When CaSiGe (#156) is calculated with PET-OMat-S (machine-learned potential), the E_mix (ref. CaGe2 and CaSi2, both P-3m1) is 17.44 meV atom⁻¹.